Hf2 S5 Se1 Ti1 [Cm]; optB88-vdW (remark: doubtful: it includes the strain energy of another functional's geometry); formation energy -1.7 eV per atom
Au1 Mg1 Zr2 [P4mm]; HSE06 (remark: doubtful: it includes the strain energy of another functional's geometry); formation energy -0.3 eV per atom
As5 B2 Ga3 [I-4m2]; r2SCAN+rVV10; formation energy -0.1 eV per atom
LaMo2Si2C [P4/mmm]; LDA; formation energy -0.5 eV per atom
As1 Ba1 Li1 [P4/nmm]; AM05 (remark: doubtful: it includes the strain energy of another functional's geometry); formation energy -1.0 eV per atom
Ag1 Cu3 In2 [P3m1]; SCAN; formation energy 0.2 eV per atom
Ag1 F1 Li2 O4 S1 [P-42m]; HSE06; formation energy -1.7 eV per atom
Mg3 S2 Se2 Te2 Zn3 [P1]; rMS-RPBEl (remark: doubtful: it includes the strain energy of another functional's geometry); formation energy -0.8 eV per atom
C1 La2 Rh1 [Immm]; r²SCAN; formation energy -0.4 eV per atom
C5 Si2 Ta2 V1 [P3m1]; PBEsol; formation energy 0.0 eV per atom
Ca2 Co3 Cu1 [R-3m]; r²SCAN; formation energy 0.1 eV per atom
NaAgIn2S2Te2 [C2]; LDA (remark: doubtful: it includes the strain energy of another functional's geometry); formation energy -0.5 eV per atom
CrNbWN3 [P3m1]; r2SCAN+rVV10 (remark: not the ground state; doubtful); formation energy -0.7 eV per atom
As1 Zr1 [R3m]; MS1; formation energy -1.2 eV per atom
Ca4 Nb2 S9 [P6<sub>3</sub>/m]; r²SCAN; formation energy -1.7 eV per atom
Au2 Sb1 Sn1 [R-3m]; HSE06; formation energy 0.0 eV per atom
Ni2Cu3Al3 [P-62m]; optB88-vdW; formation energy -0.4 eV per atom
As1 Hg1 K1 Sr1 [F-43m]; r²SCAN; formation energy -0.7 eV per atom
Ag1 Ge1 P1 Se1 [R3m]; revTPSS (remark: doubtful: it includes the strain energy of another functional's geometry); formation energy 0.0 eV per atom
GaAl4N2P3 [I-4m2]; HSE06; formation energy -0.7 eV per atom
Br2 Ca3 I1 Sb1 [P4/mmm]; r²SCAN; formation energy -1.9 eV per atom
NiAl2 [Cmmm]; r²SCAN; formation energy -0.3 eV per atom
MgCdV2O7 [C2]; r²SCAN; formation energy -2.5 eV per atom
Ca1 Cs1 H4 Rb1 [I4mm]; PET-MAD-S 1.6 (machine-learned potential); formation energy -0.4 eV per atom
As5 Ga6 N1 [P31m]; PET-OMAD-S (machine-learned potential); formation energy -0.3 eV per atom
Cs2 F6 Pb1 [P-3m1]; vdW-DF-C09; formation energy -2.7 eV per atom
Mg4Bi [P-3m1]; PBEsol; formation energy 0.0 eV per atom
Au2 Ba1 Se2 Sn1 Te2 [C2]; optB88-vdW (remark: doubtful: it includes the strain energy of another functional's geometry); formation energy -0.6 eV per atom
Au1 Bi1 Ge1 [P3m1]; RPA@r2SCAN (remark: doubtful: it includes the strain energy of another functional's geometry); formation energy 0.2 eV per atom
ordered Mg<sub>0.5</sub>Hg<sub>0.5</sub>Te [Pmn2<sub>1</sub>]; r²SCAN; formation energy -0.6 eV per atom
Sc3InO [Pm-3m]; MACE-MPA-0 (machine-learned potential); formation energy -1.5 eV per atom
ordered Ti<sub>0.25</sub>Zr<sub>0.75</sub>S<sub>0.25</sub>Se<sub>1.75</sub> [P3m1]; rVV10; formation energy -1.3 eV per atom